First-principles data

binary-encounter-Bethe (BEB) theory on G0W0 levels//ωB97X-D3(BJ) gives gaseous ZnMe2(NH3) (name: amminedimethylzinc) (remark: not checked against measurements) an electron-impact ionization rate coefficient (Maxwellian electrons, kT = 2 eV) of 4.4e-16 m³/s, an electron-impact ionization rate coefficient (Maxwellian electrons, kT = 3 eV) of 3.1e-15 m³/s, an electron-impact ionization rate coefficient (Maxwellian electrons, kT = 5 eV) of 1.9e-14 m³/s and an electron-impact ionization rate coefficient (Maxwellian electrons, kT = 10 eV) of 9.4e-14 m³/s.
r²SCAN+rVV10 gives monoclinic (P21/c) Hf0.5Zr0.5O2 with Se on 1.56% of the anion sites (stress-free, one quasi-random Hf16Zr16O63Se cell) a monoclinic angle of 99.0 degrees and a volume per cation site of 34.82 Å³.
PBEsol on HSE06 geometries gives a defect pair of Ga-site B and Ga-site Mn in wurtzite gallium nitride (charge +1, spin 3/2, about C1 symmetry) a net spin on all the B atoms of 0.02 electrons, a net spin on all the Ga atoms of 0.12 electrons, a net spin on all the Mn atoms of 2.73 electrons and a net spin on all the N atoms of 0.13 electrons.
DFT (r2SCAN) predicts that a Ga atom (bonded to 4 O; 3.26 Å from the defect) at an O vacancy holding one H (charge +1; as H on metal; the missing O was bonded to 2 In and 2 Zn; nearest metals Zn at 1.9 Å, Zn at 2.0 Å, In at 2.2 Å, In at 2.4 Å and Ga at 3.3 Å) in amorphous phase of In-Ga-Zn-O with 5:1:3 cation stoichiometry (remark: such values missed their lab check; a learned potential made the glass; the sign means little, as η is near 1) has a quadrupole coupling C_Q of ⁷¹Ga of 21.4 MHz and a field-gradient asymmetry η of 0.90.
harmonic transition-state theory on optB88-vdW//rev-vdW-DF2 gives Hf(NH2)Br3* + H* → Hf(NH2)Br2* + HBr* on HfN(100) (Hf/N termination) (remark: the same calculation in rev-vdW-DF2 missed its lab check on barriers; a lower path, on which other bonds change too, may exist; freeing the products takes more than this barrier; a reactant or product has no intact minimum) a log10 of the forward rate constant in s⁻¹ (200 °C, per site at unit coverages) of -21.2, a log10 of the forward rate constant in s⁻¹ (300 °C, per site at unit coverages) of -15.1 and a log10 of the forward rate constant in s⁻¹ (400 °C, per site at unit coverages) of -10.9.
hybrid DFT (HSE06) gives a defect pair of Hf-site In and a Cu interstitial in monoclinic hafnium oxide (P21/c) (charge -1, spin 1/2, about C1 symmetry, nucleus: Hf with 7 O at 2.08 to 2.30 Å and 1 Cu at 2.58 Å, 2.58 Å from the atom with the most spin) (remark: hardly checked against measurements for such a metal; this charge is never the stable one; the orbital term is left out, and may be large; the isotropic part lacks core polarization) a principal ¹⁷⁷Hf hyperfine value (smallest in size) of 21.9 MHz, a principal ¹⁷⁷Hf hyperfine value (middle in size) of 25.6 MHz and a principal ¹⁷⁷Hf hyperfine value (largest in size) of 49.8 MHz.
ωB97M-V/SMD//B3LYP-D4 gives the first-formed intermediate of Si-Si bond scission in Si(SiH3)(OH)2-SiH3 (cluster model of silicon) by OH⁻ in aqueous solution (2 further explicit waters, etchant at 1 mol/L, associative path; at this point: adduct) a Si-Si Wiberg bond order (bond to the leaving group) of 0.89, an intrinsic atomic orbital charge on the central Si of 1.14 e and an intrinsic atomic orbital charge on the leaving Si of 0.28 e.
PBEsol on r²SCAN geometries gives vacancy-mediated Cr diffusion in hexagonal hafnium diboride (P6/mmm) (on Hf's site, paired with a vacancy of Hf) (remark: the same calculation in r2SCAN missed its lab check; may not be converged with the cell's size) an activation energy of diffusion at a fixed vacancy concentration of 5.43 eV.
DD-r²SCAN gives Hf on In's site next to interstitial F in bixbyite In2O3 (Ia-3) (in its lowest form at each charge) (remark: not checked against measurements) a lowest principal value of the elastic dipole (positive if it expands the crystal) (charge 0) of 2.2 eV, a middle principal value of the elastic dipole (positive if it expands the crystal) (charge 0) of 6.6 eV and a highest principal value of the elastic dipole (positive if it expands the crystal) (charge 0) of 7.3 eV.
r²SCAN+rVV10 gives an F atom (bonded to 2 Ga of the surface) of reacted HF (split into F (on Ga) and H (on O)) on bare (010) β-Ga2O3 (coverage 0.73 per nm²) (remark: the surface is metastable, as it has a lower form; other products may be lower) a shortest bond length F-Ga (to the surface) of 1.89 Å, a longest bond length F-Ga (to the surface) of 1.97 Å and a height above the adsorbate-free surface's top heavy atom of 1.0 Å.
detailed balance with unit sticking on optB88-vdW//rev-vdW-DF2 predicts that AlH2I adsorbed on Al-terminated D023-ZrAl3(110) (remark: the same calculation in rev-vdW-DF2 missed its lab check on binding energies) has a log10 of the desorption rate constant in s⁻¹ (200 °C) of -5.9, a log10 of the desorption rate constant in s⁻¹ (300 °C) of -1.9 and a log10 of the desorption rate constant in s⁻¹ (400 °C) of 0.9.
DFT (r2SCAN) gives a defect pair of Si-site P and an O vacancy in hafnon (hafnium silicate) (charge +1, atom: P with 3 O at 1.60 to 1.61 Å, part of the defect) a Bader charge of P (ground state) of 2.29 e.